At the AM05 level, NPY₁₀ [P2/m] shows a mean density of states in a window of roughly ±0.4 eV centred on E_F of 1.280 states/eV per atom.

When AlCuTe2 (I-42d) is measured, the band gap is 2.06 eV. At the LDA level, AlCuTe₂ [R3m] shows a calculated energy band gap of 0.0 eV.